Task: estimate the DFT-PBEsol result for monoclinic Cd3SbBr3 (Pm, No. 6).
Answer: average electron effective mass 0.14 m_0

Task: estimate the PBEsol+SOC result for tetragonal Hf5S4 (I4/m, No. 87) (remark: doubtful: it includes the strain energy of another functional's geometry).
Answer: ΔE_f -1.22 eV per atom

Q: What does DD-r²SCANH give for orthorhombic Sb4N6Se (Pnnm, No. 58)?
A: The computed minimum vertical band gap is 1.430 eV.

Q: What does PBEsol+SOC give for Fe7Al (Fm-3m) (remark: doubtful: the result may owe much to the strain of another method's geometry)?
A: The maximum site-projected spin moment is 2.183 Bohr magnetons.